Q: What does r²SCAN+rVV10 give for triclinic C12H23BrO3 (P-1, #2)?
A: The average Bader volume of C is 7.7 Å³, the average Bader volume of H is 6.3 Å³, the average Bader volume of O is 14.9 Å³ and the average Bader volume of Br is 35.5 Å³.

Task: estimate the r2SCAN result for MnPd2Pt5 (I4/mmm).
Answer: magnitude of the Mn spin magnetic moment with spin-orbit coupling 4.06 Bohr magnetons, magnitude of the Pd spin magnetic moment with spin-orbit coupling 0.17 Bohr magnetons, magnitude of the Pt spin magnetic moment with spin-orbit coupling 0.20 Bohr magnetons and net spin magnetisation including spin-orbit coupling 5.40 μB per formula unit

Task: estimate the r2SCAN result for tetragonal HfZr6In (P4/mmm, #123).
Answer: compression modulus 96 GPa

Q: What does r2SCAN give for monoclinic Ba3HfTa4O15 (Pc, #7)?
A: The r²SCAN bandgap excluding SOC is 2.91 eV.

Q: What does r²SCAN+U give for trigonal Rb2NpF6 (P-31m, #162)?
A: The formation energy relative to the convex hull is 54 meV/atom and the theoretical density is 4.39 g/cm3.

Q: What does r2SCAN give for orthorhombic Hf2ZrNi4Ge4 (Immm, #71)?
A: The d_NN(Ni–Ge) is 2.37 Å, the d_NN(Zr–Ge) is 2.74 Å and the d_NN(Hf–Ge) is 2.81 Å.

Task: estimate the r2SCAN result for orthorhombic HfTi2IrAu2Al3 (Amm2, #38).
Answer: electric field gradient V_zz at Hf -5.53 ×10²¹ V/m², η_Q(Hf) 0.78, modulus of the hafnium nuclear quadrupole coupling e²Qq/h 451 MHz, maximum hafnium nuclear quadrupole resonance (NQR) frequency 90.3 MHz, electric field gradient V_zz at Ti -1.59 ×10²¹ V/m² and η_Q(Ti) 0.61

Q: What does r2SCAN give for orthorhombic TiPt5 (Cmmm, #65)?
A: The unscreened plasma energy of the conduction electrons is 4.73 eV, the unscreened plasma energy (minimum over polarisation directions) is 3.91 eV, the plasmonic figure of merit −ε′/ε″ at 633 nm is 0.07, the solar absorptance of an opaque sample is 34 %, the VLT (10 nm film) is 10 % and the hyperbolic spectral bandwidth Δ(ħω) is 0.00 eV.

Task: estimate the r²SCAN+SOC result for triclinic K4HfO4 (P-1, #2).
Answer: r2SCAN gap with SOC 3.44 eV

Task: estimate the r2SCAN result for tetragonal TiNb2Ir9 (P4/mmm, #123).
Answer: PDOS(E_F) of titanium 3d orbitals per eV per atom of Ti 0.20, PDOS(E_F) of niobium 4d orbitals per eV per atom of Nb 0.19 and PDOS(E_F) of iridium 5d orbitals per eV per atom of Ir 0.41

Q: What does r2SCAN give for hexagonal Th5Sn3 (P63/mcm, #193)?
A: The ⟨q_Bader⟩(Th) is 1.01 e and the ⟨q_Bader⟩(Sn) is -1.69 e.

Task: estimate the r2SCAN result for orthorhombic La2Ru2Cu (Immm, #71).
Answer: bare plasma frequency ω_pl 3.67 eV, Fermi-surface rms average of v_F 4.54 ×10⁵ m/s, ρ_0 × λ 17.9 ×10⁻¹⁶ Ω m², minimum plasma frequency 2.91 eV, ω_p,max 4.64 eV and resistivity–mean free path product along the best axis 11.9 ×10⁻¹⁶ Ω m²

Q: What does r²SCAN+U shifted to the HSE06 gap give for monoclinic BeMnPaO5 (C2/c, #15)?
A: The direct absorption onset at α = 1 μm⁻¹ is 4.00 eV, the theoretical optical absorption onset relative to E_g is 0.17 eV, the direct absorption onset at α = 10 μm⁻¹ is 4.67 eV, the α at 589 nm (direct transitions only) is 0.00 per μm and the theoretical maximum power conversion efficiency of a 0.5 μm thick solar cell from direct absorption is 0.0 %.

Q: What does r²SCAN+rVV10 give for orthorhombic Ag2MnSnTe4 (Pmn21, #31)?
A: The average Bader volume of Ag is 25.2 Å³, the average Bader volume of Mn is 17.5 Å³, the average Bader volume of Sn is 26.0 Å³ and the average Bader volume of Te is 41.2 Å³.

Task: estimate the r2SCAN result for monoclinic NaLiV2O6 (C2/c, #15).
Answer: theoretical energy band gap 3.52 eV

Task: estimate the r2SCAN result for orthorhombic Sc2TaFe2 (Cmmm, #65).
Answer: formation energy 0.04 eV atom⁻¹

Q: What does HSE06 give for tetragonal Fr2SnCl4 (I4/mmm, #139)?
A: The theoretical energy band gap is 2.03 eV.

Q: What does r²SCAN+rVV10 give for monoclinic Hg3ZrSe2Br6 (P21/c, #14)?
A: The pressure coefficient of the band gap dE_g/dP is -34.3 meV/GPa, the theoretical change in band gap per unit volumetric strain is 0.80 eV and the bulk modulus is 23.3 GPa.

Q: What does r2SCAN give for monoclinic Sc6C2OS3 (C2/m, #12)?
A: The formation energy is -1.95 eV atom⁻¹.

Task: estimate the r2SCAN result for tetragonal Mg2AgAu3 (P4/mmm, #123).
Answer: average Bader volume of Mg 5.6 Å³, average Bader volume of Ag 16.6 Å³ and average Bader volume of Au 25.7 Å³

Task: estimate the r²SCAN+rVV10 result for tetragonal CH3EuO7S (P43, #78).
Answer: formation energy -1.68 eV atom⁻¹

Q: What does r2SCAN give for tetragonal LaAu2InAl (P4/nmm, #129)?
A: The volume per atom is 22.3 Å3/atom.

Q: What does r2SCAN give for LuNi2B2 (C2/c)?
A: The color coordinate L* is 77, the CIE 1976 a* coordinate is -1, the yellowness (b*) is 6 and the C* (CIELAB color) is 6.

Q: What does r2SCAN give for trigonal LaInWO6 (P-31c, #163)?
A: The electric field gradient V_zz at La is -0.49 ×10²¹ V/m², the η_Q(La) is 0.00, the modulus of the lanthanum nuclear quadrupole coupling e²Qq/h is 2.42 MHz, the maximum lanthanum nuclear quadrupole resonance (NQR) frequency is 0.520 MHz, the electric field gradient V_zz at In is 3.98 ×10²¹ V/m² and the η_Q(In) is 0.00.